Calculated properties

Formula, Space group, System, Method, Remark, Result
ZrSiO4, I41/amd, "La on Zr's site next to Y on Zr's site, in its lowest form at each charge", hybrid DFT (HSE06), not checked against measurements, "relaxation volume (charge +1, Fermi level at the valence band top) 27.0 Å³; relaxation volume (charge +1, Fermi level at the conduction band bottom) 31.4 Å³"
HfZrO4 (hafnium zirconate), Pc, "Al replacing Hf adjacent to N replacing O (AlHf–NO), polar orthorhombic phase, Hf and Zr in alternate (001) planes, charge -1, spin 1/2, on the O site with 2 Hf and 1 Zr at a mean 2.11 Å, about C1 symmetry, nucleus: Hf with 6 O at 2.02 to 2.32 Å and 1 N at 2.23 Å, 2.23 Å from the atom with the most spin", PBEsol on HSE06 geometries, this charge is never the stable one; the isotropic part lacks core polarization, isotropic ¹⁷⁷Hf hyperfine coupling a -16.7 MHz; axial ¹⁷⁷Hf hyperfine coupling b (A∥ = a + 2b) -0.57 MHz
baddeleyite-type hafnium dioxide, -, "Al replacing Hf adjacent to Zr replacing Hf (AlHf–ZrHf), charge 0, spin 1/2, about C1 symmetry, nucleus: Hf with 7 O at 2.04 to 2.29 Å, 2.29 Å from the atom with the most spin", r²SCAN on HSE06 geometries, "a lower, rearranged state exists", net spin on the atom (in its Voronoi cell) -0.011 electrons
amorphous InGaZnO_x (In/Ga/Zn molar ratio 5/1/6), -, "Zn atom (bonded to 5 O; 3.96 Å from the defect) at an O vacancy (charge +2; the missing O was bonded to 2 In and 2 Zn; nearest metals In at 2.2 Å, Zn at 2.5 Å, Zn at 2.5 Å, Zn at 2.9 Å and Zn at 3.2 Å)", HSE06 on r²SCAN geometries, such values missed their lab check; a learned potential made the glass; includes a lasting rearrangement of the glass, quadrupole coupling C_Q of ⁶⁷Zn -8.7 MHz
antipolar orthorhombic (Pbca) HfO2 with Si on 6.25% of the cation sites and Ti on 6.25% of the cation sites, -, "stress-free, one quasi-random Hf28Si2Ti2O64 cell", r²SCAN+rVV10, not checked against measurements; the polar phase is strongly distorted, energy relative to the polar Pca21 phase 22.8 meV per formula unit
a-Si3N4 with F and NH after structural rearrangement, -, "one impact of a neutral 50 eV Ar atom, incident at 75° from the normal, on a line that passes 1.95 Å from F 0.4 Å below the top and 1.99 Å from H 0.7 Å above the top, slab at 0 K, depths below the host's highest atom, negative above it", r²SCAN molecular dynamics, "one trajectory, not a mean; a learned potential made the glass", gain in potential energy (at 168.6 fs) 4.85 eV; gain in potential energy (at 249.6 fs) 4.47 eV
Q³ α-cristobalite SiO2(101) surface (4.9 SiOH nm⁻²), -, "band of the bend of OH bonded to Si (mixed with the Si-O stretch of OH bonded to Hf and Si; motion of the slab's own bonds; one mode per cell) at the reacting site after the step O-Hf(OMe)3* + H2S → O-Hf(OMe)2(SH)* + MeOH (earlier: Hf(OMe)4 monomer binds at O-H and loses OMe as MeOH), supercell cross-section 1.6 nm²", DFT (PBEsol), "such values missed their lab check in r2SCAN+rVV10; the product may have lower forms; less sure, as it couples to atoms that were held", harmonic wavenumber 843 cm-1
fourth intermediate in the aqueous cleavage of the Si-N bond of Si(NH2)2(OH)-NHSiH3 (a cluster model of silicon nitride) by water, -, "4 further explicit waters, in pure water, associative path; at this point: adduct", ωB97M-V/SMD//B3LYP-D4, -, Si-N Wiberg bond order (bond to the leaving group) 0.37; intrinsic atomic orbital charge on the central Si 1.76 e; intrinsic atomic orbital charge on the leaving N -0.94 e
rs-AlN with 16.7 cation% B and 16.7 cation% Lu, -, "unstressed, disorder represented by a single Al32B8Lu8N48 quasirandom cell", DFT-LDA, the same calculation in r2SCAN+rVV10 missed its lab check, energy relative to the wurtzite phase 262.9 meV per formula unit
amorphous InGaZnO_x (In/Ga/Zn molar ratio 10/1/1), -, "O atom (bonded to 4 In; 3.47 Å from the defect) at interstitial H (charge +1; as a hydroxyl; nearest metals In at 2.7 Å, In at 2.7 Å, In at 2.7 Å, In at 3.2 Å and In at 3.2 Å)", DFT (r2SCAN), such values missed their lab check; a learned potential made the glass; the structure isn't a minimum in HSE06, quadrupole coupling C_Q of ¹⁷O 2.06 MHz; field-gradient asymmetry η 0.18
C, Fd-3m, "Ge on C's site next to N on C's site, charge 0, spin 1/2, about Cs symmetry", DD-PBE0 on HSE06 geometries, -, net spin on all the C atoms 0.81 electrons; net spin on all the Ge atoms 0.00 electrons; net spin on all the N atoms 0.19 electrons
bare anatase TiO2(101), -, "Cl atom (bonded to Cl, and to Ti of the surface) of intact adsorbed Cl2, coverage 0.86 per nm²", r²SCAN ΔSCF on r²SCAN+rVV10 geometries, not checked against measurements, initial-state part of the Cl 2p3/2 shift (relative to Cl bonded to Cl in gaseous Cl2) 0.94 eV
InP (indium monophosphide), F-43m, "nickel on the indium sublattice at the In-core Lomer dislocation, Burgers vector 1/2⟨110⟩, line along ⟨110⟩, glide plane (001), core structure: 5/7 ring, one defect per 16.7 Å of line", DFT (r2SCAN), "this method missed its lab check in Si; may be much too strong, as the cell's other dislocations add to the shear; includes the potential of a charged line, which depends on the cell; the crystal between the cell's cores is strongly sheared", "binding energy to the dislocation (positive if they attract, Fermi level at mid-gap, charge +1 at the core and -1 in the bulk) 0.62 eV; binding energy to the dislocation (positive if they attract, charge -1) 0.24 eV"
gaseous AsMe2(OSiMe3), -, name: dimethyl(trimethylsiloxy)arsine, ωB97M-V//ωB97X-D3(BJ), not checked against measurements, vertical ionization energy 8.64 eV; adiabatic ionization energy 7.96 eV
CuAu-ordered GaAlAs2, -, "K replacing Ga (KGa), atomically ordered alloy", DFT (r2SCAN), -, "distance from the K atom to its nearest neighbour, As (charge +1) 2.90 Å; displacement of the K atom from the lattice site (charge +1) 0.97 Å; distance from the K atom to its nearest neighbour, As (charge -1) 2.87 Å; displacement of the K atom from the lattice site (charge -1) 0.98 Å; distance from the K atom to its nearest neighbour, As (charge -2) 2.91 Å; displacement of the K atom from the lattice site (charge -2) 0.90 Å"
additional rhodium atom in the amorphous GeSe matrix, -, "q = -1, average of the lowest-energy sites of the cells", DFT (r2SCAN), this method missed its lab check; a learned potential made the glass; charge or spin leaves the guest in some cells, distance from Rh to its nearest atom 2.38 Å
otherwise clean AlAs(110), -, "reaction H2(g) + Cl* → H* + HCl(g) (exchange with a surface group; the molecule's H atom bonds to the surface group's Cl atom, and the rest of the molecule stays on the surface) at a surface Al atom, a neighbouring As bears H, 1.36 nm² cell", RPBE//r²SCAN+rVV10, not checked against measurements; the products lie above the transition state; the saddle covers only part of the step, "activation barrier (from the adsorbed state) 0.79 eV; transition-state energy (relative to the separated reactants) 0.84 eV; overall barrier (largest rise from any state to a later one, desorption included) 1.31 eV"
beta-Ga2O3, C2/m, "Ca on Ga's site next to Cl on O's site, charge +1, spin 1/2, on the O site with 3 Ga at a mean 1.91 Å and the Ga site with 6 O at a mean 2.00 Å, about C1 symmetry, nucleus: Ga with 4 O at 1.81 to 1.91 Å, 1.91 Å from the atom with the most spin", r²SCAN on HSE06 geometries, the isotropic part lacks core polarization; in a test radical the isotropic part was over 25% off the all-electron value, isotropic ⁶⁹Ga hyperfine coupling a -81.7 MHz; axial ⁶⁹Ga hyperfine coupling b (A∥ = a + 2b) 1.83 MHz
GeO2 with an amorphous structure, -, "one He atom, at one cell's bottleneck, in a ring of 6 Ge and 6 O atoms, centred 2.1 Å from the nearest atom of the undisturbed glass, closest contact He to O 2.43 Å", PBE0-D3(BJ) on r²SCAN+rVV10 geometries, not checked against measurements; a learned potential made the glass, "barrier to permeation (highest point of the easiest path through the glass, relative to the free gas) 0.20 eV; barrier to diffusion (highest point of the easiest path through the glass, relative to the lowest site) 0.24 eV"
Sc in place of one Si atom 3.3 Å below the Ni/Si-terminated NiSi(010) surface, -, axes b < a < c, rev-vdW-DF2, this method missed its lab check on pure metals, "substitution energy (Sc taken from solid Sc, Si returned to solid Si) -0.02 eV; segregation energy (from the like site 5.0 Å deep, negative if this site is favored) -0.32 eV"
gas-phase ligand exchange MoH2Cp2 + Al(N(CH3)2)3 → MoH(N(CH3)2)Cp2 + AlH(N(CH3)2)2, -, -, ωB97X-D3(BJ), -, "activation entropy at 298 K and 1 bar (from separated reactants, singlet path) -205.2 J/(mol K); zero-point contribution to the activation enthalpy (from separated reactants, singlet path) 0.8 kJ/mol"
decomposition of Al(CH3)Cl2* to Al(CH3)Cl* + Cl* on the Al/Co termination of CoAl(110) in the presence of preadsorbed aluminum (13.2 atoms/nm²), -, cell cross-section 0.91 nm^2, harmonic transition-state theory on r²SCAN+rVV10//rev-vdW-DF2, "the same calculation in rev-vdW-DF2 missed its lab check on clean surfaces' barriers; the saddle has no imaginary mode on a rigid slab; the slab's lower magnetic state isn't used; may be too fast, as any rise to the separated fragments isn't counted; a reactant or product has no intact minimum; further bonds break past the saddle", log10 of the reaction probability per collision from the gas (300 °C) 0.0
reaction Al(CH3)Cl2* → AlCl2* + CH3* on Al/Cu-terminated θ-CuAl2(101), -, -, rev-vdW-DF2, -, Al-C distance in the transition state (breaking bond) 2.04 Å; magnitude of the transition state's imaginary frequency (rigid slab) 76 cm-1; net Bader charge on the adsorbate in the transition state -0.24 e; zero-point correction to the forward barrier -0.02 eV
"Ge(100)-(2×1) with every dimer capped by one OH and one H, the OH groups aligned on one side of the row", -, "adsorbed product of the step O-H* + InMe3 → O-InMe2* + CH4, 0.78 nm⁻² coverage", r²SCAN on r²SCAN+rVV10 geometries, the product may have lower forms, shift of the vacuum level by the adsorbate (relative to the adsorbate-free surface) -0.23 eV